Simulation summary

At the HSE06 on r2SCAN geometries level, a struck P lattice atom in GaP (gallium phosphide) (F-43m) (struck atom bonded to 4 Ga, 15.7 eV transferred, single event, 144 atoms per cell, 0 K, initial momentum along [1 0.08 0.09], 55° off the direction to a bonded atom, Ga lying 4.3 Å downrange at a lateral offset of 1.4 Å) (remark: not checked against measurements) shows a maximum potential energy along the trajectory relative to the perfect crystal of 12.91 eV.
At the r2SCAN on r2SCAN+rVV10 geometries level, an O atom (bonded to 6 Ti of the surface) of reacted Mo(CO)6 (split into C4MoO4 (on Ti), C (on Ti), O (on Ti) and CO (on Ti)) on clean Ti(0001) (0.84 nm⁻² coverage) (remark: other products may be lower) shows a ground-state q_Bader(O) of -1.45 e, an O Bader charge (core-hole state, incl. hole charge) of -0.92 e and a Bader electron gain ΔN of the adsorbate in response to core ionization (overestimates the transferred charge) of 0.51.
At the CCSD(T)//ωB97X-D3(BJ) level, the gas-phase formation of MoH(O)2Cl and GeH3Cl from MoO2Cl2 and GeH4 via ligand exchange (remark: not checked against measurements) shows a molar reaction enthalpy ΔrH at T = 298 K of 65.5 kJ/mol.
At the DFT-r2SCAN level, N substituting for O in anatase titanium dioxide (net spin moment: 2 μB for charge +3, 1 μB for charge +2, metastable defect configuration for charge +2) (remark: one charge is never the lowest (negative U); the host also self-traps holes; such barriers missed their lab check, and real ones can be far lower) shows an Eb (Marcus), hole capture, q = +2 of 0.01 eV.
According to transition-state theory on rev-vdW-DF2//r2SCAN+rVV10, the reaction O-VO(OiPr)2* + H → O-VO(OiPr)* + iPrOH (ligand's removal by a hydrogen atom; following O-H* + VO(OiPr)3 → O-VO(OiPr)2* + iPrOH; the grafted V is bonded to one O of the surface) on alpha-cristobalite SiO2 (101) surface, single silanol coverage 4.9 /nm² (1.63 nm² surface cell) (remark: not checked against measurements) has a log10 of the rate in s⁻¹ per unoccupied site for gas-phase reactant at 1 Torr crossing the barrier at 100 °C of 4.2, a log10 of the rate in s⁻¹ per unoccupied site for gas-phase reactant at 1 Torr crossing the barrier at 200 °C of 4.4, a log10 of the rate in s⁻¹ per unoccupied site for gas-phase reactant at 1 Torr crossing the barrier at 300 °C of 4.6 and a log10 of the rate in s⁻¹ per unoccupied site for gas-phase reactant at 1 Torr crossing the barrier at 400 °C of 4.7.
At the HSE06 on r2SCAN geometries level, a Ga atom (bonded to 4 O; 3.60 Å from the defect) at an O vacancy holding two H (charge 0; as two H on metals; the missing O was bonded to 1 In, 1 Ga and 1 Zn; nearest metals Ga at 1.7 Å, Zn at 2.1 Å, In at 2.3 Å, Ga at 3.3 Å and Ga at 3.7 Å) in amorphous InGaZnO_x (In/Ga/Zn molar ratio 1/4/1) (remark: such values missed their lab check; a learned potential made the glass) shows a C_Q(⁷¹Ga) of -15.6 MHz.
At the DFT-HSE06 level, O interstitial near the amorphous Al2O3/amorphous In3GaZn2O8 interface (a-In3GaZn2O8, 7.3 Å from interface 2, neighbours 1 In + 1 O + 1 Zn at q = +2, 2 In + 2 Zn at q = -2) (remark: one site in one model; a metastable level; the glass itself may hold the carrier; this method missed its lab check) shows a 0/-1 CTL referenced to the VBM of amorphous In3GaZn2O8 of 2.05 eV, an energy from the 0/-1 transition level up to the amorphous In3GaZn2O8 CBM of 0.22 eV, a 0/-1 CTL referenced to the VBM of amorphous Al2O3 of 2.50 eV, an energy from the 0/-1 transition level up to the amorphous Al2O3 CBM of 2.93 eV, a -1/-2 CTL referenced to the VBM of amorphous In3GaZn2O8 of 1.43 eV and an energy from the -1/-2 transition level up to the amorphous In3GaZn2O8 CBM of 0.83 eV.
According to RPBE on r2SCAN geometries, K migration by the vacancy mechanism in RuAl (Pm-3m) (on Ru's site, paired with a vacancy of Ru) (remark: not checked against measurements; may not be converged with the cell's size) has a solute–vacancy binding enthalpy at 0 K (positive when the pair is bound) of 0.66 eV.
At the ωB97X-D3(BJ) level, an intermediate of the gas-phase ligand exchange Cu(iPr-amd) + Al(N(CH3)2)3 → Cu(N(CH3)2) + Al(N(CH3)2)2(iPr-amd) (singlet, with both the old and the new bonds; iPr-amd: N,N'-diisopropylacetamidinate) shows an aluminum–nitrogen distance for the bond that the reaction forms of 1.94 angstrom and a Mayer bond order of the new Al–N bond made by the reaction of 0.78.
According to HSE06 on r2SCAN geometries, an O atom (bonded to 4 Zn; 2.93 Å from the defect) at an O vacancy holding two H (charge +2; as one H on metal and a hydroxyl; the missing O was bonded to 2 In and 2 Zn; nearest metals Zn at 1.9 Å, In at 2.4 Å, Zn at 2.7 Å, In at 2.7 Å and Zn at 3.1 Å) in amorphous InZnO_x (In/Zn = 1/2) (remark: such values missed their lab check; a learned potential made the glass) has a NQCC C_Q for ¹⁷O of -3.71 MHz.
According to finite-field PBEsol, those unreacted N-H bonds that were held in place (2 per cell) around the step N-H* + SiMe3(NMe2) → N-SiMe3* + HNMe2 on NH2/H-terminated Si(100)-(2×1) (one of each per dimer, all NH2 on the same side of the dimer row) (cell area 1.2 nm²) (remark: not checked against measurements; the product may have lower forms; each bond is taken as a local mode) has a sum of the infrared intensities of their stretching vibrations after the step, for light polarized along the surface normal of 2 km/mol.
According to DD-r2SCAN, Tc substituting for Sn in rutile tin dioxide (spin state with total moment 1 μB for defect charge +2 and 2 μB for defect charge +1) has a ΔQ in the one-dimensional configuration coordinate diagram (+2/+1) of 1.43 amu^½ Å and a largest atom displacement on changing charge state, +2/+1 of 0.08 angstrom.
At the ωB97M(2) with measured sublimation enthalpies level, the reaction W(CO)6(g) + 2 (CH3)2NNH2(g) → W(s) + 3 CH3NCH2(g) + 3 CO2(g) + HCN(g) (remark: the same calculation in ωB97M-V missed its lab check) shows a ΔH(298 K) of reaction of 0.32 eV.
At the DFT-r2SCAN level, Zn migration along a Σ3 [1-10](111) symmetric tilt boundary of bcc-Mo (remark: this method missed its lab check) shows a Q along [1-10] (formation + migration) of 1.86 eV, a Q along [11-2] (formation + migration) of 1.86 eV, a change in diffusion activation energy from bulk to boundary (direction of lowest activation energy) of -2.50 eV and an effective boundary activation energy with segregation, Qgb + E_seg, minus the bulk activation energy (lowest-Q direction) of -3.10 eV.
At the harmonic transition-state theory on RPBE//rev-vdW-DF2 level, the elementary step CH3CH(CH3)OH* → CH3CH(CH3)O* + H* on F-covered Rh(111) with 9.9 preadsorbed F atoms per nm² (surface cell area 1.01 nm²) (remark: any barrier to entering the layer is left out; may be too fast, as any rise to the separated fragments isn't counted) shows a log10 of the reactive sticking coefficient at 300 °C, neglecting site blocking by the layer of -15.4.
At the rev-vdW-DF2 level, solid Cd(C17H29)2 (C17H29 has SMILES CC(C)(C)c1cc(C(C)(C)C)[c-](C(C)(C)C)c1) (P21/c molecular crystal with 2 formula units in the primitive unit cell) shows a density of 1.224 g/cm³ and a unique-axis cell parameter of 11.432 angstrom.